First-principles data

Calculations on an interstitial O2 molecule in amorphous InGaZnO4 (cooled at 3 K/ps) (charge -1, as a superoxide ion, with O bonded to Zn at 2.13 Å, and O bonded to Zn at 2.11 Å) with r2SCAN (remark: a learned potential made the glass) yield an interatomic distance in the O–O bond of 1.323 Å, a highest harmonic wavenumber of the defect with the host atoms frozen of 1189 1/cm and a mean Bader charge on those oxygen atoms of -0.40 e.
Calculations on an In atom (bonded to 5 O; 3.68 Å from the defect) at interstitial H (charge -1; as a hydroxyl; nearest metals Ga at 2.4 Å, Zn at 2.5 Å, In at 2.6 Å, Zn at 2.7 Å and Ga at 3.1 Å) in amorphous In-Ga-Zn-O (In:Ga:Zn = 2:1:1) with r2SCAN (remark: not checked against measurements; a learned potential made the glass; metals trap two of the electrons, and in HSE06 such forms are almost never as stable as charge +1; includes a lasting rearrangement of the glass; without the cell's charged background, about 0.2 eV higher per unit of positive charge; with the core hole its sign may differ) yield an In 1s binding energy shift without final-state effects, relative to the In average in the defect-free film of -0.23 eV and an initial-state ΔBE(In 1s) vs. the same atom without the defect of -0.05 eV.
With transition-state theory on RPBE//r2SCAN+rVV10, we obtain for the etch step (*Si)2(*SiH)Ge(OH) + H2O(g) → (*Si)(*SiH)Ge(OH)2 + *SiH (H2O breaking the Ge-Si back bond) on dimerized Si0.5Ge0.5(100)-(2×1) with all dimer atoms singly capped by hydrogen (attack on the 2.42 Å bond of the Ge with pre-reaction bonds to O (1.81 Å) and Si (2.40, 2.42, 2.46 Å), in a cell of 1.22 nm²) (remark: r2SCAN+rVV10 missed its lab check on barriers; one random arrangement of the alloy) a log10(r/s⁻¹) for barrier crossing per vacant site from the gas at 1 Torr and 25 °C of -26.2, a log10(r/s⁻¹) for barrier crossing per vacant site from the gas at 1 Torr and 250 °C of -14.2 and a log10(r/s⁻¹) for barrier crossing per vacant site from the gas at 1 Torr and 600 °C of -7.7.
Calculations on N_{i} migration in cubic Ni3Si [Pm-3m] (P_N2 = 1 bar, hypothetical dilute solution with compound formation suppressed) with r2SCAN+rVV10 + harmonic transition-state theory on rescaled r2SCAN geometries and vibrations (remark: not checked against measurements; reaching this path from the most stable site may cost more) yield a log₁₀ of the permeability Φ (atoms m⁻¹ s⁻¹) at 100 °C of -24.0, a log₁₀ of the permeability Φ (atoms m⁻¹ s⁻¹) at 400 °C of -5.2 and a log₁₀ of the permeability Φ (atoms m⁻¹ s⁻¹) at 800 °C of 3.5.